Computed values

Formula & Space group & System & Method & Result \\
\hline
(100)-oriented Sn₂SSe surface & Pmn2₁ & 6.2 Å thick film & PBE & mean nearest-neighbor separation 2.571 Å; film thickness t from the outermost nuclear positions 3.975 Å; shortest interatomic distance 2.418 Å \\
(010)-oriented Zn₂Hg₂CdTe₅ surface & Imm2 & 6.7 Å thick film & r2SCAN & mean nearest-neighbor separation 2.706 Å; film thickness t from the outermost nuclear positions 5.025 Å; shortest interatomic distance 2.605 Å \\
MnP (manganese monophosphide) & - & (100) surface slab, thickness ≈ 8 Å, B substituted for the outermost P & PBE & mean nearest-neighbor separation 2.171 Å; out-of-plane distance between the outermost atoms 5.775 Å; d_NN between a substituted site and the rest of the film 2.091 Å \\
InN & F-43m & (110) surface, 5.3 Å film & PBEsol & mean nearest-neighbor separation 2.082 Å; film thickness t from the outermost nuclear positions 3.629 Å; shortest interatomic distance 2.053 Å \\